DFT results

## Ba<sub>2</sub>MoCuN (space group P4/mmm)
PBEsol results
C<sub>13</sub>: 20.63 GPa
C<sub>33</sub>: 268.5 GPa
C<sub>44</sub>: 15.65 GPa
Hill-averaged Poisson ratio: 0.294
speed of sound (longitudinal, polycrystalline): 3.838 km/s
transverse acoustic velocity v<sub>T</sub> in polycrystalline form: 2.071 km/s

## RbNa<sub>2</sub>TeF (space group P4/mmm)
PBEsol results
C<sub>13</sub>: 7.23 GPa
C<sub>33</sub>: 66.27 GPa
C<sub>44</sub>: 8.55 GPa
Hill-averaged Poisson ratio: 0.269
speed of sound (longitudinal, polycrystalline): 3.507 km/s
transverse acoustic velocity v<sub>T</sub> in polycrystalline form: 1.973 km/s

## Be<sub>2</sub>Cd<sub>2</sub>HgS<sub>5</sub> (space group R3m)
PBEsol results
C<sub>13</sub>: 50.94 GPa
C<sub>33</sub>: 157.4 GPa
C<sub>44</sub>: 19.22 GPa
Hill-averaged Poisson ratio: 0.350
speed of sound (longitudinal, polycrystalline): 4.430 km/s
transverse acoustic velocity v<sub>T</sub> in polycrystalline form: 2.127 km/s

## Ag2CdZrS4 (space group I-42m)
PBEsol results
C<sub>13</sub>: 57.59 GPa
C<sub>33</sub>: 68.53 GPa
C<sub>44</sub>: 11.04 GPa
Hill-averaged Poisson ratio: 0.429
speed of sound (longitudinal, polycrystalline): 3.983 km/s
transverse acoustic velocity v<sub>T</sub> in polycrystalline form: 1.404 km/s

## PdNiCuAl (space group I-4m2)
PBEsol results
C<sub>13</sub>: 164.1 GPa
C<sub>33</sub>: 222.3 GPa
C<sub>44</sub>: 105.3 GPa
Drude ħω_p (rms average over x, y and z): 6.400 eV
ω<sub>p</sub> (basal plane): 5.367 eV
unscreened plasma frequency along c: 8.078 eV

## K2HgSiSe4 (space group I-42m)
vdW-DF2 results
C<sub>13</sub>: 9.49 GPa
C<sub>33</sub>: 60.66 GPa
C<sub>44</sub>: 5.67 GPa
Hill-averaged Poisson ratio: 0.311
speed of sound (longitudinal, polycrystalline): 2.824 km/s
transverse acoustic velocity v<sub>T</sub> in polycrystalline form: 1.479 km/s

## BaPdZn2 (space group R-3m)
PBEsol results
C<sub>13</sub>: 25.40 GPa
C<sub>33</sub>: 74.16 GPa
C<sub>44</sub>: 10.28 GPa
Drude ħω_p (rms average over x, y and z): 4.766 eV
ω<sub>p</sub> (basal plane): 5.479 eV
unscreened plasma frequency along c: 2.846 eV

## TiAlC<sub>2</sub> (space group P4/mmm)
r²SCAN results
C<sub>13</sub>: 136.4 GPa
C<sub>33</sub>: 382.2 GPa
C<sub>44</sub>: 98.39 GPa
Hill-averaged Poisson ratio: 0.282
speed of sound (longitudinal, polycrystalline): 9.637 km/s
transverse acoustic velocity v<sub>T</sub> in polycrystalline form: 5.314 km/s

## TaV<sub>2</sub>Ga (space group P4/mmm)
PBEsol results
C<sub>13</sub>: 120.0 GPa
C<sub>33</sub>: 300.8 GPa
C<sub>44</sub>: 86.34 GPa
Drude ħω_p (rms average over x, y and z): 3.351 eV
ω<sub>p</sub> (basal plane): 3.217 eV
unscreened plasma frequency along c: 3.605 eV

## SnBiTe3 (space group R-3)
HSE06+D3(BJ) results
C<sub>13</sub>: 19.60 GPa
C<sub>33</sub>: 43.11 GPa
C<sub>44</sub>: 20.27 GPa
Hill-averaged Poisson ratio: 0.257

## La<sub>2</sub>CuZn (space group R3m)
r²SCAN+D3(BJ) results
C<sub>13</sub>: 12.00 GPa
C<sub>33</sub>: 27.92 GPa
C<sub>44</sub>: 21.03 GPa
Hill-averaged Poisson ratio: 0.173
speed of sound (longitudinal, polycrystalline): 2.958 km/s
transverse acoustic velocity v<sub>T</sub> in polycrystalline form: 1.861 km/s

## MgY<sub>2</sub>SnO<sub>6</sub> (space group R-3)
LDA results
C<sub>13</sub>: 56.23 GPa
C<sub>33</sub>: 138.2 GPa
C<sub>44</sub>: 61.37 GPa
Hill-averaged Poisson ratio: 0.263
speed of sound (longitudinal, polycrystalline): 5.952 km/s
transverse acoustic velocity v<sub>T</sub> in polycrystalline form: 3.374 km/s

## BaLaTe2 (space group R-3m)
vdW-DF-cx results
C<sub>13</sub>: 39.92 GPa
C<sub>33</sub>: 63.42 GPa
C<sub>44</sub>: 42.27 GPa
Hill-averaged Poisson ratio: 0.290
speed of sound (longitudinal, polycrystalline): 3.625 km/s
transverse acoustic velocity v<sub>T</sub> in polycrystalline form: 1.972 km/s

## RbAgS (space group P6<sub>3</sub>/mmc)
GAM results
C<sub>13</sub>: 11.47 GPa
C<sub>33</sub>: 35.65 GPa
C<sub>44</sub>: 12.22 GPa
Hill-averaged Poisson ratio: 0.255
speed of sound (longitudinal, polycrystalline): 3.347 km/s
transverse acoustic velocity v<sub>T</sub> in polycrystalline form: 1.920 km/s

## La2PdZnO6 (space group R-3)
r²SCAN results
C<sub>13</sub>: 116.1 GPa
C<sub>33</sub>: 245.6 GPa
C<sub>44</sub>: 62.86 GPa
Hill-averaged Poisson ratio: 0.333
speed of sound (longitudinal, polycrystalline): 5.862 km/s
transverse acoustic velocity v<sub>T</sub> in polycrystalline form: 2.933 km/s

## PtSn<sub>3</sub>S<sub>7</sub>Se (space group R3m)
PBEsol results
C<sub>13</sub>: 21.59 GPa
C<sub>33</sub>: 103.8 GPa
C<sub>44</sub>: 27.24 GPa
Hill-averaged Poisson ratio: 0.231
speed of sound (longitudinal, polycrystalline): 3.913 km/s
transverse acoustic velocity v<sub>T</sub> in polycrystalline form: 2.316 km/s